First-principles data

bare NiSi(010), in the setting Pnma, whose b is the shortest axis, recoil ejection of Ni from the surface, 0 K, 1.13 nm² cell, Ni kicked outward along the normal, 3 Ni-Ni and 4 Ni-Si bonds to the surface, 0.03 Å below the topmost atom by r2SCAN molecular dynamics (remark: not checked against measurements) => estimated residual outward kinetic energy of Ni after escape, for a recoil energy of 7.637 eV 0.02 eV, estimated residual outward kinetic energy of Ni after escape, for a recoil energy of 8.638 eV 1.52 eV